When Y3Co2Pd in P4/mmm is calculated with PBEsol+DMFT, the calculated bandgap energy is 0.00 eV.

When NaAg₃HfS₄ in P4̄3m, no. 215 is calculated with r2SCAN, the static dielectric constant is 6.8.

We ran PET-OMAD-S (machine-learned potential) on CGeSi4 in P3m1 and found that its Hill shear modulus is 57.63 GPa, its VRH Young's modulus is 144.9 GPa, its elastic stiffness coefficient c11 is 170.1 GPa, its elastic stiffness coefficient c12 is 53.43 GPa, its elastic stiffness coefficient c13 is 55.46 GPa and its elastic stiffness coefficient c33 is 233.6 GPa.

When BeZn₃S₂Se₂ in R3m, no. 160 is calculated with PET-OMAD-S (machine-learned potential) (remark: without LO-TO splitting), the maximum zone-center phonon frequency (no LO-TO splitting) is 578 cm⁻¹.

We ran r2SCAN on PtGeTe in P2₁3, no. 198 and found that its lattice parameter a is 6.296 Å, its D_calc is 10.52 g/cm^3, its mean NN distance is 2.580 Å and its mean interatomic distance between tellurium and its 4 nearest neighbouring atoms is 2.692 Å.

We ran rSCAN on TaMo₃Se₇Te in P3m1, no. 156 and found that its calculated bandgap energy is 0.00 eV.

When MgMn₂Au₃ in P4/mmm, no. 123 is calculated with HSE06 (remark: not the ground state), the net magnetic moment μ is 1.52 Bohr magnetons per atom.

When TaAgAl in P4/nmm is calculated with PBEsol (remark: without LO-TO splitting), the maximum zone-center phonon frequency (no LO-TO splitting) is 264 cm⁻¹.